At the r2SCAN meta-GGA level, TaW5 (Cmmm, no. 65) (-3.6% uniaxial strain along [001]) shows an electronic DOS in a window of about ±0.2 eV centered on the Fermi energy of 0.326 states/eV per atom, an E_strained − E_unstrained of 24.14 meV/atom and a stress along the uniaxial loading direction (positive for tension) of -13.43 GPa.

At the r2SCAN meta-GGA level, ordered Cs0.5Rb0.5NaTiO3 (Amm2, no. 38) (+3.6% uniaxial strain along [100]) shows a cell length a of 5.789 Å, a lattice constant b of 5.939 Å, a lattice parameter c of 10.91 Å, a density of 4.037 g/cm^3, a mean nearest-neighbour distance of 2.134 Å and a shortest Cs–X distance (X in the first shell) of 2.963 Å.